According to r2SCAN, AgHg₂AlTe₄ (#121) has an average electron effective mass of 0.05 m_e.
At the r2SCAN level, SrFe2O6 (P-31m) (remark: not the ground state; doubtful) shows an average electron effective mass of 1.85 m_e.
According to PBEsol, ordered TiPtSn₀.₅Si₀.₅ (#115) (remark: doubtful) has an average electron effective mass of 0.58 m_e.
At the r2SCAN level, HgHfF₆ (#148) (remark: doubtful: it relaxed to a cell whose proportions differ from the given one's by over 8%) shows an average electron effective mass of 0.75 m_e.